MgV2O5 (#63), 12 GPa by LAK -> magnetization M 0.25 μB per atom
MnPd2Co3 (#12) by HISS -> D(E) averaged from about 0.2 eV below to about 0.2 eV above EF 0.216 states/eV per atom, spin polarization ratio near the Fermi energy -4.65 %, largest atomic spin magnetic moment 4.397 μB